Computed values

bare monoclinic-phase ZrO₂ (1̄11) substrate, surface Zr atom (bonded to 6 O, and to S of the adsorbate; 1.1 Å below the adsorbate-free surface's top heavy atom) beside intact adsorbed H2S, areal coverage of 0.75 per square nanometer
functional: HSE06 ΔSCF on r2SCAN+rVV10 geometries
remark: its lab check passed, but had no case like this; its calibration, in a metal, may not carry over; at best metastable, as a reacted form is lower; less sure for a transition metal in a compound
Zr 3d5/2 BE (vs. E_vac of the adsorbate-free surface, one-point calibration to experiment): 186.93 eV

an N dangling bond (backed by two Si) near the interface of Si3N4 on the polar faces of GaN, 5.4 Å into the amorphous Si3N4 from interface 1, the Ga face, (0001), of GaN against Si3N4
functional: TASK
remark: one site in one model; shallow levels aren't counted
thermodynamically stable charge state for E_F at the GaN valence band maximum: 1 e
thermodynamically stable charge state at E_F = E_CBM in GaN: -1 e

OH on the (110) surface of molybdenum precovered with 3.6 PF₃ species per nm², periodic surface cell of 1.12 square nanometres
functional: rev-vdW-DF2
q_ads (Bader): -0.58 e
adsorption-induced work function shift Δφ: -0.05 eV
highest harmonic vibrational frequency of the adsorbate: 3579 cm^-1

bare (010) surface of NiSi (space group Pnma, b < a and b < c), surface Ni atom (bonded to 5 Si, and to B of the adsorbate; 0.1 Å below the adsorbate-free surface's top heavy atom) beside intact adsorbed BH3, areal coverage of 0.89 per square nanometer
functional: PBEsol ΔSCF on r2SCAN+rVV10 geometries
remark: its lab check passed, but had no case like this; the thin slab distorts; the surface is metastable, as it has a lower form; its calibration, in a metal, may not carry over
E_B(Ni 2p3/2) (E_F = 0, calibrated to one experimental line): 853.09 eV

surface reaction CHCCHCHCO_ads → CHCHCCH_ads + CO_ads over Pt(111)
functional: rev-vdW-DF2
breaking C–C bond length in the transition state: 1.94 angstrom
magnitude of the imaginary vibrational wavenumber at the saddle point, slab kept rigid: 501 cm^-1
net Bader charge of the adsorbate at the transition state: -0.18 e
zero-point vibrational energy correction to the forward reaction barrier: -0.08 eV

substitutional Pd on the Si site 2.3 Å below the Mo/Si-terminated (110) surface of tetragonal MoSi₂
functional: rev-vdW-DF2
Pd z-coordinate relative to the top atoms of the clean slab (positive towards vacuum): -2.15 angstrom
Pd displacement from the ideal lattice site: 0.14 angstrom
nearest-neighbor Pd–Si distance: 2.44 angstrom
nearest-neighbor Pd–Mo distance: 2.70 angstrom
Bader charge on Pd: -0.73 e
greatest distance moved by a host atom: 0.22 angstrom

Ni_2 on hydroxylated m-HfO₂(1̄11) (2.3 terminal and 2.3 bridging OH groups per nm²), prior to any reaction with the substrate
functional: HSE06+D3(BJ)//r2SCAN+rVV10
remark: the same calculation in r2SCAN+rVV10 missed its lab check; the program warned about an electronic state; the heaped form may be barely stable, or a saddle
energy of the heaped or upright form relative to the flat-lying form: 1.30 eV

amorphous gallium-zinc oxide (1:5 Ga:Zn), Zn atom (neighbours O at 1.87, 1.90 and 2.17 Å; H at 1.62 Å; nearest metal Zn at 2.95 Å; 1.62 Å from the defect) at an O vacancy holding one H (charge +1; as H on metal; the missing O was bonded to 1 Ga and 2 Zn; nearest metals Zn at 1.7 Å, Zn at 1.8 Å, Ga at 2.9 Å, Zn at 3.0 Å and Zn at 3.5 Å)
functional: LAK ΔSCF on r2SCAN geometries
remark: not checked against measurements; a learned potential made the glass; without the cell's charged background, about 0.2 eV higher per unit of positive charge
ΔE_B(Zn 2p) with respect to the pristine-film Zn average: -0.12 eV

4H-SiC (P63mc), Mg on Si's site next to Ti on Si's site, on the hexagonal site of Si and the quasi-cubic site of Si, net spin 3 μB at charge +1 and 2 μB at charge 0
functional: r2SCAN
remark: the spin is unsure; the pair isn't bound at some charges; one charge would lose its carrier to a band; such barriers missed their lab check, and real ones can be far lower
classical hole capture barrier at charge 0 from the configuration coordinate diagram: 0.11 eV
E_b (Marcus), hole capture, q = 0: 0.11 eV

hydroxylated alpha-phase Al₂O₃ (11̄02) carrying terminal OH at 4.1 nm⁻² and bridging OH at 4.1 nm⁻², ordered monolayer of the aminosilane C8H21NSi (O-H* + R-SiMe2(NMe2) → O-SiMe2R* + HNMe2, R = butyl), Γ = 2.05 molecules nm⁻², 1/cell
functional: rev-vdW-DF2
remark: this kind of calculation missed its lab check; such tilts were far too large
polar angle of the tail axis measured from the substrate normal: 70 °

2H-AlN, Y_Al–Zr_Al center, charge 0, spin 1/2, about Cs symmetry, nucleus: N with 2 Al at 1.82 Å, 1 Zr at 2.14 Å and 1 Y at 2.17 Å, 2.14 Å from the atom with the most spin
functional: r2SCAN on HSE06 geometries
¹⁴N nuclear quadrupole coupling constant: -1.18 MHz
site spin magnetisation (Voronoi-cell integration): 0.072 electrons

C₆H₆ adsorbed on the Ir(100) surface
functional: detailed balance with unit sticking on rev-vdW-DF2
remark: this method missed its lab check on binding energies
desorption rate constant at 200 °C, log10(k/s⁻¹): -15.5
desorption rate constant at 300 °C, log10(k/s⁻¹): -9.8
desorption rate constant at 400 °C, log10(k/s⁻¹): -5.8

Cl ligand detachment on Al-terminated Ni₂Al₃(101̄1) (Al(CH₃CH(CH₂)CH₃)Cl → Al(CH₃CH(CH₂)CH₃) + Cl, all species adsorbed)
functional: rev-vdW-DF2
remark: this method missed its lab check
barrier height from the adsorbed reactant to the transition state: 0.04 eV

polar orthorhombic (Pca21) ZrO2 with La on 6.25% of the cation sites and Nb on 6.25% of the cation sites, clamped to the polar phase's (001) plane at 0% biaxial strain, in its own lowest orientation, one quasi-random Zr28La2Nb2O64 cell
functional: r2SCAN
remark: not checked against measurements
energy relative to the polar orthorhombic Pca2_1 film: 0.0 meV per formula unit

isolated h-BN monolayer, one impact of a neutral 5 eV Cl atom, at normal incidence onto a 0 K slab, trajectory passing 0.71 Å from B and 0.73 Å from N, both at the top, depths measured from the host's highest atom, positive downward, negative above
functional: r2SCAN molecular dynamics
remark: one trajectory, not a mean
depth of the projectile at t = 1.3 fs: -3.43 angstrom
depth of the projectile at t = 13 fs: -2.80 angstrom
depth of the projectile at t = 24.7 fs: -2.17 angstrom
depth of the projectile at t = 40.2 fs: -1.54 angstrom
depth of the projectile at t = 82.1 fs: -1.73 angstrom
depth of the projectile at t = 124 fs: -2.27 angstrom

m-ZrO₂ (1̄11) slab in vacuum (P21/c, 6 cation layers), unpassivated, 1 Ce on Zr sites per 44 Å² surface cell, dopants in the subsurface cation layer
functional: r2SCAN on r2SCAN+rVV10 geometries
remark: the same calculation in r2SCAN+rVV10 missed its lab check
segregation energy per Ce atom from the film center, negative if favored: -0.026 eV per Ce

amorphous In-Ga-Zn oxide (In:Ga:Zn = 1:3:6), Zn atom (bonded to 3 O; to 4 O without the defect; 2.57 Å from the defect) at an O vacancy (charge 0; the missing O was bonded to 1 Ga and 3 Zn; nearest metals Zn at 1.4 Å, Ga at 1.6 Å, Zn at 2.4 Å, Zn at 2.6 Å and Zn at 3.3 Å)
functional: r2SCAN
remark: not checked against measurements; a learned potential made the glass; includes a lasting rearrangement of the glass; with the core hole its sign may differ
initial-state Zn 1s core-level shift (CLS) from the mean Zn binding energy in the defect-free film: 0.73 eV
Zn 1s BE shift (initial state only, same atom, defective minus pristine): 0.48 eV

zero-bias (short-circuit) capacitor with Rh(110) contacts on both sides of a P21/c HfO₂(001) layer, thickness 8 cation planes, lattice fixed to that of the polar phase, twofold (a) axis along the long axis of the polar phase, fcc Rh electrodes matched to the film, abrupt single-domain
functional: r2SCAN+rVV10
remark: not checked against measurements
relative energy E_rel (reference: same electrode/film/electrode stack with a polar film): -38 meV per formula unit
interface-and-field contribution to the energy relative to the polar capacitor: 0.01 J/m²

GaInO₄Zn, O primary knock-on atom (PKA), layered, Ga/Zn-ordered structure, axes b < a < c, bonded to 3 In and 1 Zn, 182-atom cell at 0 K, kicked along [0.04 1 0.49], 31° from pointing at a bonded neighbour, on a line that passes 1.1 Å from the O atom 2.6 Å ahead, one trajectory after a recoil of 20.6 eV
functional: r2SCAN molecular dynamics
remark: may be off, as a trajectory didn't conserve energy well
PKA kinetic energy at t = 315 fs: 0.12 eV
PKA kinetic energy at t = 468.3 fs: 0.12 eV

aqueous cleavage of the Ge-Si bond of Ge(OH)2-Si on an edge of a ten-atom cage cut from silicon and capped with H, as on a (100) face, with Si elsewhere (a cluster model of SiGe) by F⁻, 3 added explicit waters, c(etchant) = 1 mol/L, along the associative path
functional: ωB97M-V/SMD//B3LYP-D4
remark: this method missed its lab check; the change with temperature is unreliable; ωB97M-V's barriers for Ge and SiGe are far above those from measured etch rates
ΔG‡ at 80 °C (maximum rise in G from the reactants or any prior minimum): 129.7 kJ mol⁻¹
log10 of the Eyring rate constant per bond (s⁻¹) at 80 °C and 1 M etchant: -6.3

gaseous WO(NMe2)2, name: bis(dimethylamido)oxotungsten
functional: binary-encounter-Bethe (BEB) theory on G0W0 levels//ωB97X-D3(BJ)
remark: not checked against measurements
total electron-impact ionization cross section at 8 eV: 0.658 Å²
total electron-impact ionization cross section at 10 eV: 1.55 Å²
total electron-impact ionization cross section at 12 eV: 2.79 Å²
total electron-impact ionization cross section at 15 eV: 5.26 Å²
total electron-impact ionization cross section at 20 eV: 10.4 Å²
total electron-impact ionization cross section at 30 eV: 17.7 Å²

molybdenite (MoS₂) (P6₃/mmc), Zr_Mo defect
functional: HSE06
remark: less sure for a partly filled d or f shell
charge-state transition level (-1/-2) under the CBM: 0.63 eV

ZnS(110) (B3 structure) with a partially dissociated H₂S layer (1:1 with surface Zn, one-third present as SH + H), band of the rock of CH3 bonded to Si (mixed with the antisymmetric Si-C stretch of CH3 bonded to Si; the 2nd highest in wavenumber of 3 such; 2 modes per cell) at the reacting site after the step S-H* + SiMe3(NMe2) → S-SiMe3* + HNMe2, slab model with a cell area of 1.2 nm²
functional: PBEsol
remark: not checked against measurements; the product may have lower forms; rough, from few k-points
in-plane IR intensity per cell (x + y): 35 km/mol

reaction Hf(HN(CH3)2)(N(CH3)2)3N* → Hf(N(CH3)2)3N* + HN(CH3)2* on Hf/N-terminated HfN(100)
functional: harmonic transition-state theory on r2SCAN+rVV10//rev-vdW-DF2
remark: the same calculation in rev-vdW-DF2 missed its lab check on barriers; only an estimate, as no saddle converged
base-10 logarithm of the forward reaction rate constant in s⁻¹ at 200 °C: 3.6
base-10 logarithm of the forward reaction rate constant in s⁻¹ at 300 °C: 5.7
base-10 logarithm of the forward reaction rate constant in s⁻¹ at 400 °C: 7.1
base-10 logarithm of the per-site reverse rate constant in s⁻¹ at 300 °C and unit coverages: 1.5